Calculated properties

GaN, Mn–Sc defect pair (Mn(Ga)–Sc(Ga)), charge +1, spin 3/2, about Cs symmetry, nucleus: Ga with 4 N at 1.93 to 2.01 Å, 3.2 Å from the atom with the most spin, mean of 2 alike by DD-PBE0 on HSE06 geometries => ⁶⁹Ga quadrupole coupling constant 19.4 MHz, Voronoi spin population of the atom 0.007 electrons